1. AlSb, point defect Zn_i, neutral, 1e20 defects/cm³: r2SCAN + T-matrix and Boltzmann transport (remark: this method missed its lab check) phonon thermal conductivity at 300 K including only the defect's force-constant perturbation and not its mass 28.6 W/mK
2. a Ga dangling bond (backed by two Sb and one O) near the interface of Al2O3 on Ga-terminated GaSb(001), 0.2 Å into the GaSb from interface 1, the upper cation-terminated (001) face of GaSb against Al2O3, total charge 0, reaction: Ga• + H2 → Ga-H + H: LC-ωPBE (remark: one path at one site in one model; not checked against measurements) reaction energy at infinite separation of reactants and products 1.31 eV
3. bare (010) surface of NiSi (space group Pnma, b < a and b < c), surface Si atom (bonded to 4 Ni and Si, and to O of the adsorbate; 0.1 Å above the adsorbate-free surface's top heavy atom; one of 2 alike) beside intact adsorbed Ti(OiPr)4, coverage 0.44 per nm²: r2SCAN+rVV10 (remark: the thin slab distorts; the surface is metastable, as it has a lower form; partly dissociated, with a bond stretched by over 18%) Si-Ni bond length (min) 2.27 Å, maximum bond distance r_max(Si–Ni) 2.41 Å, Si-Si bond distance 2.46 Å, bond length between surface Si and adsorbate O 1.76 Å
4. Fe at the coincidence interface between Ru(0001) and β-Si3N4(0001), one solute atom per 1.58 nm², matched at 25:3 surface cells, rotated by 30°, Si3N4 strained by 2.6% and 2.6%: GGA-PBEsol (remark: the same calculation in r2SCAN missed its lab check; an idealized interface, with no sites tried inside the Si3N4; the fracture surfaces are metastable; includes a transfer of charge that parted faces wouldn't have) Rice-Wang strengthening energy per solute atom (positive = strengthening, negative = embrittling), solute remaining on the Si3N4 surface 0.84 eV
5. clean Ta(110), surface Ta atom (bonded to 10 Ta, and to Ru of the adsorbate; 0.1 Å above the adsorbate-free surface's top heavy atom; one of 2 alike) beside the adsorbed product of the step RuCp2 → Ru(C5H5)* + C5H5*, coverage 0.81 per nm²: r2SCAN on r2SCAN+rVV10 geometries (remark: the product may have lower forms) Q_Bader of Ta (ground state) 0.21 e, Bader atomic charge q(Ta) in the core-hole final state, hole charge counted -0.52 e
6. reaction RhCl(CO)* → RhCl* + CO* on Si-terminated MnP-type RhSi(011) (axes b < a < c) precovered with 3.8 Cl per nm², 1.58 nm² cell: RPBE//rev-vdW-DF2 (remark: the barrier may be too high, as the path starts above the reactants' lowest state; the saddle has no imaginary mode on a rigid slab) activation barrier relative to the adsorbed reactant 1.06 eV, activation energy of the reverse reaction from the separately adsorbed products 0.68 eV
7. a-InGaZnO4 cooled at a rate of 3 × 10¹² K/s, O atom (neighbours Ga at 1.84 Å (which has 3 O), Ga at 1.85 Å (5 O), In at 2.24 Å (6 O); 3.25 Å from the defect) at an O vacancy holding one H (charge -1; as H on metal; the missing O was bonded to 2 Ga and 2 Zn; nearest metals Ga at 1.6 Å, Zn at 1.7 Å, Zn at 2.0 Å, Ga at 2.5 Å and Zn at 3.4 Å): LAK on r2SCAN geometries (remark: such values missed their lab check; a learned potential made the glass; it may ionize in a larger cell; metals trap two of the electrons, and in HSE06 such forms are almost never as stable as charge +1) NQCC C_Q for ¹⁷O 3.97 MHz, asymmetry ηQ of the quadrupole coupling tensor 0.65
8. amorphous In-Zn-O with In:Zn = 5:1, O atom (bonded to 3 In and 1 Zn; 3.22 Å from the defect) at an O vacancy holding one H (charge -1; as H on metal; the missing O was bonded to 4 In; nearest metals In at 2.0 Å, In at 2.2 Å, In at 2.3 Å, In at 2.4 Å and Zn at 3.3 Å): LAK on r2SCAN geometries (remark: such values missed their lab check; a learned potential made the glass; it may ionize in a larger cell; metals trap two of the electrons, and in HSE06 such forms are almost never as stable as charge +1) NQCC C_Q for ¹⁷O 2.92 MHz